Calculations on a (10-12)-oriented surface of θ-Ni₂Si (space group P6₃/mmc, No. 194) (without spin polarization) with r²SCAN yield a work function φ of 4.97 eV. In the lab, Ni2Si (Pnma) shows a work function of 4.9 eV. With r²SCAN, we obtain for the (151) surface of Mg5Ga6 (space group Cmmm) a work function φ of 3.91 eV. Calculations on a (010)-oriented surface of ScTi₄N₅ (space group Immm, No. 71) with r²SCAN yield a work function φ of 2.61 eV. Calculations on a (2-1-16)-oriented surface of MnTi₃Se₆ (space group R-3, No. 148) with r²SCAN yield a work function φ of 4.75 eV.